DFT (r2SCAN) gives LaSi10(10-10) (P63/mmc) (outermost layer Si, subsurface La) a work function of 3.61 eV.
DFT (r2SCAN) predicts that the (110) surface of Heusler Co2NbAl (Fm-3m) (ending in Co2NbAl over Co2NbAl) has a γ_surf of 2.64 J m-2.
hybrid DFT (HSE06) gives V_Bi in Bi4AgF13 (I-4) a (2-/3-) charge transition level above the VBM of 0.81 eV and a (2-/3-) charge transition level below the CBM of 4.85 eV.
DFT (r2SCAN) gives V_Ta[0] in hexagonal tantalum disilicide (Ta-rich) a defect formation enthalpy ΔH_f of 3.51 eV.
DFT (r2SCAN) predicts that CuCaSb(0001) (P63/mmc) (outermost layer a half-occupied layer of Ca, subsurface CuSb) has a tensile surface stress τ averaged over in-plane directions of -0.5 N/m.
PBE0 gives In on Ga's site next to N on O's site in β-Ga2O3 (C2/m) (remark: In_Ga–N_O(+4) can rearrange into a lower defect; In_Ga–N_O(+4) has rearranged away from the named sites; In_Ga–N_O(+4) may not be converged; the host may rearrange around In_Ga–N_O(+4)) a pairing energy (positive means attraction) for (In_Ga-N_O)[4+] from In_Ga[0] + N_O[4+] of -1.67 eV.
DFT (r2SCAN) gives RuTa2(103) (I4/mmm) (outermost layer RuTa2, subsurface RuTa2) a vertical relaxation of surface tantalum (negative towards the centre of the slab) of 0.02 Å and a vertical relaxation of surface ruthenium (negative towards the centre of the slab) of -0.21 Å.
DFT (r2SCAN) predicts that Sn2ZnBeAs4(101) (I-42m) (outermost layer a half-occupied layer of Zn, subsurface As, from the bulk band edges) has a VBM depth below vacuum of 4.91 eV.
DD-RSH-CAM predicts that V_Rb in RbZn2HP2O8 (P-1) (remark: further charges may be stable) has a (0/-) charge transition level above the VBM of 2.79 eV and a (0/-) charge transition level below the CBM of 6.36 eV.
PBE0 predicts that the F_O–N_O complex in sinoite (disilicon dinitride oxide) has a (+/0) charge transition level above the VBM of 1.85 eV.
hybrid DFT (HSE06) predicts that the B_C–V_Si complex in 3C-silicon carbide (F-43m) (remark: B_C–v_Si(0) can rearrange into a lower defect; v_Si can rearrange into a lower defect) has a pairing energy (positive means attraction) for (B_C-V_Si)[0] from B_C[0] + V_Si[0] of 1.93 eV.
r2SCAN with HSE06 band edges predicts that interstitial Zn in CdZn4S5 (P3m1) (remark: further charges may be stable) has a (2+/+) charge transition level above the VBM of 1.57 eV, a (2+/+) charge transition level below the CBM of 1.00 eV, a (+/0) charge transition level above the VBM of 1.77 eV and a (+/0) charge transition level below the CBM of 0.80 eV.
hybrid DFT (HSE06) predicts that F_Se in HfScCuSe4 (Imma) (site 8i at 0.24 0.25 0.01) (remark: further charges may be stable) has a (+/0) charge transition level above the VBM of 0.59 eV and a (+/0) charge transition level below the CBM of 0.00 eV.
DD-RSH-CAM predicts that V_O in SbO5As (P212121) (site 4a at 0.19 0.02 0.81) has a (2+/0) charge transition level above the VBM of 3.90 eV, a (2+/0) charge transition level below the CBM of 2.40 eV, a (0/-) charge transition level above the VBM of 5.43 eV, a (0/-) charge transition level below the CBM of 0.87 eV, a (-/2-) charge transition level above the VBM of 5.83 eV and a (-/2-) charge transition level below the CBM of 0.47 eV.
r2SCAN+rVV10 gives a random solid solution of MgSe0.25Te0.75 (P63mc) an E_form of -1.12 eV/atom.
DFT (r2SCAN) predicts that a random solid solution of Ru0.75Ta2.25N5 (Cmcm) has a ΔH_mix of 94.2 meV atom⁻¹, a mixing enthalpy interaction parameter of 1.340 eV per shared site, a spin magnetisation per atom of 0.06 μB per atom, a ρ_calc of 9.13 g/cm3 and an excess volume over the linear Vegard interpolation between end members of 0.4 %.